Simulation summary

bare Mo(110) versus amorphous SiO2 with 4.1 OH per nm², initial uptake of tricarbonyl(trimethylenemethane)ruthenium after the inhibitor butanal (100 Pa; a layer with a one-molecule gap in each cell wherever it stays), precursor at 10 Pa; transition-state theory on rev-vdW-DF2//r2SCAN+rVV10 (no better than guessing on published processes) (remark: this method missed its lab check on sticking probabilities; first steps on ideal surfaces, not a film's selectivity; one patch of a glass that a learned potential made; the reference surface relaxed to a lower form; the slab has a lower form; this approach missed its lab check on selectivity; uptake on Mo(110) is rough); log10 of the uptake rate on Mo(110) over that on SiO2 (150 °C): -18.8